r2SCAN meta-GGA run on Fe (R-3m), Co substituting for Fe, under +4.5% of biaxial strain in the (111) plane, 11.1% Co finished: density of states within about 0.4 eV of the Fermi level = 0.579 states/eV per atom, spin polarisation near the Fermi level = -59.68 %, net spin moment of the cell = 23.85 μB, largest spin moment on one atom = 2.943 μB